Relaxed structures from a DFT study of these cases:
- C on O's site with added H near the interface of amorphous Al2O3 on amorphous InGaZnO4
- C on O's site near the interface of amorphous Al2O3 on amorphous InGaZnO4

They can include metastable forms and reference structures, such as a clean host or a free molecule. Learned potentials proposed many of the starting structures, and made any amorphous part.

A periodic cell (Al52CGa20In20O157Zn20, charge -1, net moment 1 μB), relaxed in r2SCAN:
270
Lattice="11 0 0 0 11 0 0 0 25.6374" pbc="T T T"
O 7.628 9.527 0.153
Ga 8.296 3.777 0.271
O 0.289 9.913 0.253
In 2.592 3.912 0.545
C 5.636 7.045 0.588
Zn 6.961 0.271 0.666
Zn 3.59 0.516 0.67
O 8.964 5.348 1.061
In 3.582 7.478 1.081
O 1.42 7.705 1.128
In 9.41 9.084 1.051
O 5.928 3.316 1.183
In 10.954 6.142 1.169
Ga 5.572 5.263 1.292
O 9.051 2.692 1.6
Zn 10.954 2.893 1.633
O 3.322 9.845 1.645
O 0.386 0.977 1.743
O 3.114 2.152 1.663
O 3.717 5.194 1.717
Zn 1.461 9.615 1.856
O 0.836 4.472 2.233
O 5.838 0.33 2.338
O 9.628 7.544 2.541
O 8.784 10.593 2.477
Ga 5.795 2.16 2.568
Zn 8.409 5.802 2.906
Ga 10.354 0.306 3.091
O 6.385 5.557 3.053
O 4.284 7.72 3.175
Ga 2.844 2.019 3.458
Zn 8.837 2.907 3.501
O 0.38 9.728 3.507
In 4.253 9.884 3.521
O 1.018 6.725 3.737
O 7.146 2.12 3.842
O 4.59 2.695 3.904
Zn 4.878 4.721 4.029
Ga 1.315 4.878 3.996
Ga 10.695 7.984 3.997
In 7.363 10.948 4.132
O 2.909 0.378 4.239
O 9.296 4.586 4.262
Zn 2.83 7.146 4.289
O 1.638 3.012 4.38
In 6.024 7.348 4.356
O 10.089 1.481 4.487
O 6.011 9.429 4.498
O 3.141 5.229 4.69
Zn 1.566 10.199 5.046
O 7.92 6.96 5.085
O 2.91 8.846 5.183
Ga 5.702 2.44 5.515
O 8.747 10.074 5.492
O 6.112 4.25 5.594
Zn 0.107 2.94 5.66
O 10.648 8.143 5.804
O 0.783 4.884 5.924
O 6.588 0.92 5.966
In 8.229 5.03 5.967
O 5.059 6.848 6.188
In 2.748 4.055 6.44
In 9.744 0.552 6.495
O 4.124 2.343 6.612
In 8.661 8.265 6.644
Zn 0.254 6.525 6.748
O 0.795 10.754 6.745
O 9.714 2.619 7.048
In 3.84 8.288 6.967
Zn 2.738 0.922 7.079
O 1.476 2.506 7.189
O 4.133 10.395 7.333
Zn 5.623 5.376 7.383
O 9.388 6.312 7.424
O 1.713 7.662 7.635
In 6.324 10.831 7.68
O 7.423 4.43 7.812
O 7.026 8.837 7.842
Ga 0.781 9.279 7.882
O 3.967 4.513 8.092
O 8.409 0.414 8.16
In 8.065 2.553 8.517
Ga 4.382 2.702 8.57
O 10.085 9.04 8.623
O 6.051 1.878 8.661
In 0.221 3.037 8.8
Zn 8.525 5.509 9.041
O 3.296 1.163 9.125
O 4.164 8.325 9.079
Ga 3.845 10.22 9.241
O 5.907 6.108 9.27
O 1.917 9.756 9.343
O 10.908 1.121 9.573
Zn 2.217 7.607 9.6
O 9.425 3.804 9.659
In 6.278 8.14 9.668
O 5.659 10.396 9.848
O 1.677 3.879 10.009
In 9.32 10.922 10.006
Zn 1.612 0.514 10.104
Ga 9.959 7.891 10.133
O 8.293 7.061 10.238
Ga 4.651 5.268 10.301
O 4.524 3.397 10.403
O 0.458 6.913 10.387
Zn 6.083 1.282 10.567
O 8.036 1.509 10.597
O 3.17 6.39 10.761
Ga 2.862 2.988 11.2
O 9.741 9.359 11.3
In 1.19 5.311 11.593
O 2.171 1.374 11.697
In 9.192 2.838 11.718
O 3.382 9.347 11.806
O 5.415 5.908 11.995
Zn 7.504 6.261 11.963
Ga 4.214 7.488 11.958
O 5.892 8.464 11.957
O 5.195 1.213 12.248
O 10.96 3.655 12.26
Zn 5.013 10.311 12.35
O 8.116 4.523 12.386
O 2.821 4.218 12.542
O 10.111 1.047 12.752
Ga 0.931 1.247 13.035
Ga 9.796 8.929 13.099
O 8.305 7.737 13.211
Ga 2.296 9.114 13.31
Zn 4.351 4.879 13.413
O 0.551 8.273 13.402
O 3.259 7.348 13.497
O 0.575 5.608 13.629
Ga 5.924 2.026 13.685
O 7.778 2.169 13.755
Ga 6.695 8.43 13.759
O 1.538 10.74 13.908
O 5.872 3.832 14.013
Al 7.755 4.046 14.044
O 6.261 10.186 14.05
Al 0.073 3.982 14.051
O 1 2.497 14.331
Al 0.658 6.979 14.633
O 9.499 9.93 14.59
In 9.315 1.066 14.775
O 9.444 3.782 14.827
O 7.478 5.572 15.017
O 3.134 9.23 15.092
O 5.746 7.599 15.208
O 4.138 5.692 15.331
Al 3.659 7.504 15.313
O 5.326 1.442 15.377
O 10.22 7.235 15.601
Al 1.968 10.433 15.648
O 1.987 6.773 15.727
Al 6.197 10.921 15.657
O 3.087 3.4 15.827
Al 5.84 5.68 15.809
Al 8.654 6.487 16.031
Al 1.422 2.517 16.075
O 0.679 4.264 16.063
Al 2.464 5.049 16.074
Al 9.845 8.973 16.057
O 7.839 0.302 16.21
O 2.264 0.996 16.306
O 8.198 8.242 16.339
Al 4.608 2.756 16.412
O 0.483 9.663 16.366
O 10.549 1.869 16.465
Al 9.834 3.571 16.654
O 5.76 4.096 16.768
O 5.54 9.742 16.777
Al 6.527 8.213 16.917
O 8.087 2.8 17.221
O 8.943 5.14 17.17
O 6.669 6.385 17.346
O 3.973 7.656 17.283
Al 7.301 4.318 17.609
O 2.743 10.155 17.686
Al 7.908 1.146 17.764
O 2.534 5.211 17.846
Al 4.205 9.303 17.84
O 4.303 1.933 17.929
Al 2.644 1.05 18.144
O 1.553 2.585 18.052
Al 0.999 9.581 18.08
Al 2.75 6.873 18.335
O 10.326 3.511 18.488
O 1.385 7.941 18.547
O 6.493 0.527 18.627
Al 10.898 1.792 18.632
Al 1.171 4.306 18.64
O 10.201 9.093 18.555
O 9.336 0.813 18.743
O 6.769 8.501 18.69
O 0.886 0.211 18.816
O 0.129 5.743 18.88
Al 7.22 6.788 19.132
Al 9.472 5.039 19.225
O 7.497 4.735 19.315
O 8.958 6.829 19.329
Al 10.711 7.433 19.275
Al 5.129 1.505 19.468
O 4.564 9.337 19.617
Al 9.491 10.305 19.65
Al 6.395 9.956 19.785
O 3.339 0.878 19.887
O 3.462 6.744 19.949
O 1.898 4.249 20.34
O 5.944 6.379 20.299
O 0.47 1.927 20.436
O 6.01 2.798 20.431
O 8.006 10.185 20.501
Al 1 0.208 20.707
Al 4.86 7.757 20.743
Al 6.172 4.625 20.771
O 2.073 9.751 20.834
O 5.576 0.343 20.861
O 9.807 4.692 20.95
O 0.132 7.466 20.998
Al 3.769 10.454 20.952
Al 2.971 5.477 21.066
O 10.462 10.39 21.07
O 6.235 8.766 21.412
Al 1.327 3 21.477
O 4.396 4.566 21.627
Al 6.616 1.657 21.805
Al 0.093 5.771 21.823
Al 1.684 8.177 21.783
O 3.645 8.273 22.003
Al 7.599 9.615 22.13
O 7.216 4.899 22.238
O 1.858 6.293 22.163
O 8.273 2.354 22.25
Al 8.873 4.205 22.395
O 1.027 0.482 22.516
O 2.714 2.463 22.509
O 0.511 3.999 22.645
O 3.881 10.945 22.75
Al 4.157 3.383 22.931
Al 10.619 10.258 22.859
O 7.007 0.117 22.973
O 9.08 9.092 22.971
O 5.598 2.37 23.099
O 9.828 5.936 23.094
Al 2.489 0.858 23.309
O 0.752 8.87 23.258
O 5.049 6.452 23.55
Al 6.599 5.74 23.715
Al 9.313 7.47 23.739
Al 4.172 7.935 23.652
Al 5.372 10.883 23.732
Al 8.739 1.725 23.867
O 7.614 7.171 24.113
O 10.039 0.536 24.175
O 9.38 3.518 24.184
O 5.416 9.164 24.178
Al 0.148 3.934 24.335
O 4.097 3.531 24.7
O 2.802 8.095 24.71
O 6.803 4.383 24.849
O 2.165 0.527 24.967
Al 5.804 2.725 24.975
Al 1.056 8.409 24.999
Al 6.613 8.25 25.148
O 5.212 0.857 25.224
O 7.544 1.892 25.178
O 1.033 5.138 25.247
O 10.287 7.668 25.224
O 0.627 2.577 25.361
Al 0.465 0.742 25.513

A periodic cell (Al52CGa20In20O157Zn20, charge +2), relaxed in r2SCAN:
270
Lattice="11 0 0 0 11 0 0 0 25.6374" pbc="T T T"
C 5.113 6.538 0.096
O 7.649 9.491 0.28
O 0.261 9.967 0.286
Ga 8.408 3.735 0.358
In 2.567 3.887 0.509
Zn 6.964 0.239 0.746
Zn 3.674 0.507 0.745
O 9.016 5.321 1.113
In 3.495 7.613 1.137
O 1.383 7.759 1.078
O 5.906 3.199 1.237
In 0.003 6.13 1.154
In 9.456 9.072 1.18
Ga 5.601 5.072 1.347
O 3.721 5.338 1.496
O 9.118 2.617 1.628
O 3.341 9.766 1.616
O 3.14 2.182 1.653
Zn 0.007 2.892 1.716
O 0.479 0.982 1.801
Zn 1.476 9.716 1.873
O 5.604 0.301 2.156
O 0.935 4.473 2.188
Ga 5.79 2.048 2.631
O 9.735 7.489 2.571
O 8.859 10.548 2.6
O 6.419 5.554 2.97
Zn 8.508 5.783 2.988
O 4.468 7.715 3.064
Ga 10.44 0.307 3.17
Ga 2.891 2.006 3.454
O 0.457 9.709 3.532
In 4.403 9.893 3.481
Zn 8.837 2.814 3.55
O 1.21 6.721 3.661
O 7.179 1.922 3.818
O 4.635 2.671 3.943
Ga 1.394 4.861 3.974
Ga 10.859 7.927 3.997
O 2.978 0.324 4.125
Zn 5.052 4.698 4.183
O 1.658 2.978 4.342
O 9.322 4.503 4.263
Zn 3.033 7.097 4.287
In 6.157 7.382 4.364
O 6.211 9.453 4.394
In 7.652 10.93 4.438
O 10.072 1.472 4.509
O 3.24 5.167 4.621
Zn 1.719 10.13 5.028
O 8.029 6.905 5.066
O 3.122 8.813 5.135
Ga 5.712 2.343 5.582
Zn 0.089 2.828 5.626
O 6.249 4.126 5.605
O 0.815 4.835 5.848
O 10.771 8.056 5.786
O 8.968 10.121 5.817
In 8.327 4.969 6.007
O 6.671 0.898 6.097
O 5.132 6.769 6.118
In 2.748 3.982 6.384
O 4.103 2.264 6.584
In 8.789 8.212 6.721
Zn 0.351 6.45 6.751
O 1.007 10.671 6.751
In 3.985 8.246 6.984
In 9.958 0.447 7.061
Zn 2.75 0.843 7.104
O 9.698 2.573 7.103
O 1.454 2.466 7.154
Zn 5.664 5.339 7.418
O 9.481 6.23 7.416
O 4.22 10.337 7.384
O 1.874 7.549 7.581
O 7.45 4.454 7.843
O 7.025 8.765 7.818
Ga 0.913 9.138 7.814
In 6.383 10.802 7.823
O 3.974 4.471 8.013
O 10.186 8.905 8.436
O 8.375 0.375 8.482
In 8.022 2.561 8.549
Ga 4.338 2.682 8.544
O 6.009 1.891 8.659
In 0.228 3.058 8.764
O 3.279 1.135 9.097
Zn 8.568 5.527 9.054
O 4.224 8.268 9.111
O 10.867 0.995 9.255
O 5.911 6.06 9.303
O 1.952 9.677 9.328
Ga 3.861 10.159 9.286
Zn 2.254 7.534 9.579
O 9.468 3.837 9.655
In 6.325 8.102 9.675
Zn 1.567 0.478 9.958
O 1.665 3.886 9.988
Ga 9.988 7.939 10.037
O 5.635 10.417 9.959
O 8.316 7.086 10.215
O 0.457 6.91 10.336
O 4.487 3.375 10.399
Ga 4.667 5.244 10.35
In 9.303 0.223 10.451
Zn 5.954 1.435 10.599
O 7.887 1.778 10.675
O 3.157 6.338 10.786
Ga 2.819 2.971 11.185
O 9.725 9.362 11.229
O 2.079 1.349 11.57
In 1.178 5.318 11.569
In 9.149 3.07 11.683
O 3.395 9.337 11.773
O 5.38 5.892 12.035
Zn 7.468 6.356 11.966
Ga 4.197 7.483 11.959
O 5.899 8.425 11.966
Zn 5.055 10.313 12.242
O 5.108 1.232 12.296
O 0.013 3.573 12.262
O 10.037 1.011 12.41
O 8.083 4.642 12.438
O 2.749 4.144 12.585
Ga 0.84 1.244 12.886
Ga 9.778 8.918 13.018
O 8.279 7.764 13.232
O 0.527 8.287 13.33
Ga 2.272 9.136 13.254
Zn 4.295 4.843 13.405
O 3.205 7.371 13.48
O 0.455 5.614 13.552
Ga 5.883 2.013 13.722
O 7.747 2.182 13.742
Ga 6.657 8.454 13.772
O 1.461 10.757 13.812
O 5.827 3.825 14.037
Al 0.049 3.967 14.047
Al 7.693 4.057 14.052
O 6.253 10.212 14.054
O 0.693 2.292 14.361
O 9.483 10.032 14.445
Al 0.602 6.99 14.549
In 9.341 1.163 14.706
O 9.394 3.766 14.796
O 7.405 5.568 15.029
O 3.007 9.245 15.099
O 5.668 7.603 15.195
O 4.046 5.679 15.324
Al 3.557 7.509 15.289
O 5.324 1.45 15.446
O 10.155 7.31 15.492
Al 1.82 10.465 15.557
O 1.894 6.758 15.678
Al 6.224 10.937 15.665
O 3.015 3.361 15.847
Al 5.749 5.662 15.781
O 0.643 4.244 15.894
Al 8.619 6.532 15.939
Al 9.738 9.045 15.9
Al 2.375 5.034 16.048
Al 1.342 2.488 16.083
O 7.9 0.317 16.174
O 2.19 0.968 16.328
O 8.118 8.285 16.257
O 0.347 9.72 16.342
Al 4.537 2.729 16.461
O 10.504 1.92 16.573
Al 9.822 3.647 16.62
O 5.68 4.086 16.803
O 5.494 9.776 16.775
Al 6.446 8.213 16.862
O 8.954 5.218 17.097
O 8.087 2.889 17.167
O 3.856 7.688 17.224
O 6.602 6.381 17.315
Al 7.278 4.402 17.53
Al 8.003 1.225 17.681
O 2.325 5.255 17.819
Al 4.096 9.337 17.759
O 2.612 10.156 17.784
O 4.232 1.884 18.034
O 1.543 2.613 18.08
Al 0.856 9.59 18.053
Al 2.538 1.033 18.186
Al 2.642 6.905 18.293
O 10.388 3.681 18.447
O 6.579 0.61 18.539
O 1.213 7.91 18.526
Al 10.867 1.902 18.635
O 6.713 8.495 18.642
O 10.128 9.171 18.661
O 0.71 0.214 18.829
O 9.293 1.004 18.838
Al 1.245 4.306 18.876
Al 7.213 6.785 19.038
O 8.955 6.799 19.175
O 7.477 4.765 19.254
Al 9.419 5.018 19.258
Al 10.59 7.51 19.341
Al 5.376 1.658 19.356
O 0.205 5.728 19.539
O 4.504 9.416 19.539
Al 6.369 10.008 19.642
Al 9.562 10.483 19.689
O 3.511 6.786 19.807
O 2.871 0.831 20.039
O 6.038 6.428 20.307
O 0.487 2.069 20.422
O 8.001 10.236 20.399
O 6.063 2.899 20.46
O 2.188 4.284 20.451
Al 1.144 0.33 20.639
Al 4.892 7.765 20.589
O 5.455 0.478 20.714
Al 6.209 4.71 20.801
Al 3.735 10.524 20.863
O 9.579 4.594 20.958
O 2.096 9.591 20.999
O 10.675 7.658 21.112
Al 3.075 5.78 21.214
O 10.479 10.559 21.172
O 6.113 8.922 21.281
Al 1.478 3.027 21.493
Al 10.956 5.739 21.555
Al 6.61 1.709 21.816
O 4.494 4.762 21.83
Al 1.212 8.247 21.788
O 1.623 6.481 21.995
Al 7.518 9.67 21.954
O 4.019 7.456 22.098
O 8.257 2.351 22.322
O 7.181 4.912 22.342
O 1.2 0.638 22.465
Al 8.852 4.163 22.462
O 2.83 2.508 22.591
O 0.517 4.006 22.574
O 3.9 10.824 22.711
O 6.939 0.114 22.857
Al 10.844 10.607 22.883
Al 4.231 3.454 22.98
O 5.626 2.387 23.122
O 9.802 5.836 23.051
O 8.46 8.862 23.202
O 0.523 9.009 23.311
Al 2.631 0.898 23.352
Al 4.156 7.982 23.701
Al 5.372 10.865 23.679
Al 9.314 7.309 23.771
Al 8.768 1.76 23.927
Al 6.687 5.563 23.887
O 5.531 9.093 24.108
O 10.102 0.606 24.174
O 9.411 3.501 24.239
Al 0.193 3.96 24.277
O 5.074 6.419 24.418
O 7.626 6.932 24.425
Al 7.182 8.632 24.518
O 2.748 8.248 24.628
O 4.189 3.59 24.747
O 2.216 0.517 24.985
Al 5.827 2.627 25.021
O 6.879 4.242 24.968
Al 0.985 8.492 25.016
O 5.184 0.816 25.142
O 7.559 1.774 25.214
O 1.063 5.174 25.19
O 10.261 7.674 25.22
O 0.684 2.617 25.369
Al 0.547 0.793 25.589

A periodic cell (Al52CGa20In20O157Zn20, charge +3, net moment 1 μB), relaxed in r2SCAN:
270
Lattice="11 0 0 0 11 0 0 0 25.6374" pbc="T T T"
O 0.221 9.932 0.217
Ga 8.381 3.673 0.284
O 7.55 9.433 0.36
In 2.527 3.935 0.458
Zn 3.562 0.568 0.696
Zn 7.031 0.271 0.803
O 8.892 5.311 1.061
In 10.882 6.105 1.134
O 1.252 7.753 1.136
In 9.432 9.064 1.123
O 5.825 3.245 1.208
Ga 5.6 5.133 1.197
In 3.331 7.578 1.214
O 3.731 5.462 1.326
O 3.079 2.244 1.648
O 9.155 2.64 1.615
O 3.297 9.823 1.611
O 0.429 0.921 1.744
Zn 0.056 2.861 1.687
Zn 1.417 9.868 1.836
O 0.923 4.498 2.163
O 5.771 0.296 2.36
O 8.753 10.641 2.433
Ga 5.773 2.117 2.62
O 9.634 7.497 2.558
O 6.351 5.607 2.866
Zn 8.431 5.804 2.962
O 4.368 7.721 3.029
Ga 10.323 0.325 3.103
Ga 2.825 2.065 3.455
Zn 8.861 2.899 3.512
O 0.35 9.741 3.486
In 4.271 9.919 3.5
O 1.133 6.755 3.684
O 7.183 2.084 3.788
O 4.581 2.708 3.917
Ga 1.342 4.906 3.963
Ga 10.773 7.963 3.963
O 2.863 0.379 4.113
Zn 5.011 4.726 4.082
O 9.348 4.577 4.249
In 7.375 10.948 4.17
O 1.582 3.035 4.341
Zn 2.954 7.117 4.316
In 6.058 7.37 4.347
O 10.094 1.498 4.486
O 6.017 9.42 4.482
O 3.208 5.19 4.571
O 7.93 6.894 5.032
Zn 1.587 10.189 5.016
O 2.986 8.862 5.083
O 8.781 10.092 5.478
Ga 5.65 2.44 5.561
O 6.187 4.224 5.562
Zn 0.111 3.011 5.682
O 10.659 8.136 5.758
O 6.538 0.916 5.934
O 0.842 4.959 5.88
In 8.32 4.989 5.997
O 4.998 6.822 6.101
In 2.759 4.116 6.433
In 9.774 0.594 6.484
O 4.073 2.372 6.605
In 8.684 8.264 6.606
O 0.839 10.79 6.71
Zn 0.288 6.569 6.759
In 3.865 8.331 6.933
O 9.678 2.695 7.01
Zn 2.667 0.969 7.117
O 1.45 2.605 7.221
O 4.111 10.427 7.295
Zn 5.646 5.417 7.376
O 9.415 6.315 7.412
O 1.746 7.727 7.584
In 6.322 10.83 7.655
O 7.414 4.462 7.806
O 7.019 8.822 7.775
Ga 0.805 9.332 7.879
O 8.402 0.444 8.1
O 3.986 4.548 8.072
In 8.037 2.568 8.494
O 6.03 1.9 8.636
Ga 4.365 2.729 8.574
O 10.097 9.066 8.584
In 0.188 3.086 8.84
Zn 8.501 5.542 9.044
O 4.176 8.346 9.039
O 3.283 1.191 9.109
Ga 3.845 10.247 9.202
O 5.931 6.142 9.252
O 1.929 9.791 9.34
O 10.918 1.117 9.479
Zn 2.259 7.662 9.562
In 6.296 8.177 9.648
O 9.37 3.808 9.686
O 5.669 10.399 9.782
In 9.331 10.916 9.926
Zn 1.606 0.547 10.107
O 1.592 3.921 10.124
Ga 9.987 7.919 10.108
O 8.315 7.099 10.223
Ga 4.689 5.293 10.29
O 0.501 6.959 10.342
O 4.487 3.434 10.397
Zn 6.058 1.245 10.539
O 8.011 1.457 10.553
O 3.198 6.421 10.732
Ga 2.854 3.02 11.235
O 9.773 9.397 11.27
In 1.343 5.467 11.595
O 2.202 1.381 11.697
In 9.007 2.843 11.701
O 3.376 9.338 11.818
Ga 4.243 7.513 11.95
O 5.9 8.49 11.94
O 5.433 5.921 11.981
Zn 7.515 6.305 11.955
O 5.177 1.218 12.223
O 10.87 3.393 12.365
O 8.145 4.584 12.424
Zn 4.971 10.324 12.399
O 2.806 4.246 12.588
O 10.172 1.156 12.741
Ga 1.014 1.216 13.061
Ga 9.789 8.911 13.053
O 8.293 7.754 13.196
O 0.531 8.199 13.345
Ga 2.271 9.057 13.299
Zn 4.377 4.905 13.411
O 0.406 5.518 13.495
O 3.248 7.294 13.459
Ga 5.91 2.024 13.663
O 7.776 2.161 13.665
Ga 6.685 8.44 13.755
O 1.501 10.674 13.901
O 5.879 3.829 14.008
Al 0.055 3.91 14.146
Al 7.742 4.054 14.059
O 6.229 10.187 14.056
O 1.03 2.448 14.36
O 9.513 9.964 14.521
Al 0.591 6.883 14.552
In 9.295 1.1 14.79
O 9.404 3.69 14.87
O 7.484 5.558 15.049
O 3.103 9.181 15.081
O 5.749 7.594 15.211
O 4.136 5.676 15.338
Al 3.62 7.463 15.293
O 5.328 1.45 15.362
O 10.187 7.206 15.545
O 1.94 6.697 15.625
Al 1.944 10.389 15.644
Al 6.173 10.921 15.66
O 3.078 3.374 15.842
Al 5.837 5.685 15.82
O 0.656 4.244 16.001
Al 9.839 8.962 15.967
Al 1.431 2.483 16.1
Al 2.459 5.018 16.063
Al 8.639 6.482 16.068
O 7.823 0.306 16.205
O 2.255 0.95 16.305
O 8.208 8.259 16.343
Al 4.609 2.75 16.408
O 0.455 9.632 16.366
O 10.547 1.842 16.498
Al 9.811 3.533 16.691
O 5.752 4.095 16.778
O 5.526 9.74 16.796
Al 6.532 8.222 16.909
O 8.952 5.124 17.204
O 8.082 2.788 17.255
O 3.928 7.625 17.276
O 6.685 6.391 17.352
Al 7.289 4.306 17.615
O 2.721 10.121 17.703
Al 7.908 1.127 17.771
O 2.49 5.194 17.834
Al 4.181 9.268 17.833
O 4.294 1.908 17.915
Al 2.636 1.013 18.132
O 1.552 2.555 18.057
Al 0.965 9.546 18.079
Al 2.727 6.842 18.347
O 10.343 3.494 18.504
Al 10.896 1.758 18.638
O 1.37 7.915 18.579
O 10.201 9.069 18.603
O 6.486 0.535 18.655
Al 1.188 4.269 18.689
O 6.743 8.492 18.704
O 0.88 0.169 18.846
O 9.325 0.794 18.764
O 0.156 5.71 18.997
Al 7.217 6.783 19.128
Al 9.472 5.019 19.211
O 7.459 4.718 19.328
O 8.951 6.802 19.316
Al 10.694 7.419 19.296
Al 5.102 1.512 19.452
O 4.554 9.328 19.642
Al 9.487 10.283 19.661
Al 6.386 9.967 19.755
O 3.335 0.877 19.888
O 3.47 6.707 19.95
O 5.963 6.388 20.345
O 1.983 4.179 20.361
O 0.468 1.889 20.453
O 5.92 2.823 20.467
O 7.985 10.159 20.496
Al 0.985 0.162 20.725
Al 4.85 7.753 20.718
Al 6.177 4.633 20.751
O 5.573 0.347 20.888
O 9.747 4.671 20.945
O 2.108 9.704 20.91
Al 3.772 10.487 20.933
O 0.047 7.475 21.04
Al 2.962 5.471 21.1
O 10.443 10.351 21.1
Al 1.33 2.963 21.481
O 6.189 8.759 21.497
Al 6.6 1.662 21.758
O 4.421 4.671 21.812
Al 0.018 5.753 21.798
Al 1.615 8.121 21.784
O 1.778 6.253 22.145
O 3.66 8.042 22.078
Al 7.591 9.615 22.114
O 8.229 2.341 22.225
O 7.19 4.853 22.27
Al 8.88 4.122 22.38
O 1.01 0.434 22.543
O 2.711 2.413 22.53
O 0.447 3.953 22.616
O 3.868 10.856 22.776
Al 4.153 3.322 22.939
Al 10.602 10.228 22.876
O 7.086 0.135 23.014
O 9.025 9.056 23.006
O 5.554 2.218 23.13
O 9.751 5.897 23.104
Al 2.472 0.804 23.322
O 0.738 8.822 23.291
Al 5.396 0.035 23.71
Al 9.29 7.445 23.74
Al 4.084 8.191 23.716
Al 8.628 1.606 23.827
Al 6.726 5.611 23.763
O 9.992 0.51 24.158
O 9.33 3.462 24.175
O 7.545 7.139 24.184
O 5.413 9.253 24.211
Al 0.096 3.904 24.305
O 5.069 6.506 24.279
O 4.12 3.538 24.696
O 2.795 8.138 24.84
O 6.788 4.332 24.939
O 2.145 0.511 24.987
Al 5.766 2.648 25.044
Al 0.965 8.42 25.04
Al 6.605 8.353 25.107
O 7.531 1.857 25.231
O 0.967 5.149 25.183
O 10.203 7.661 25.238
O 5.198 0.85 25.279
O 0.614 2.576 25.351
Al 0.42 0.751 25.475
C 5.433 6.713 25.564
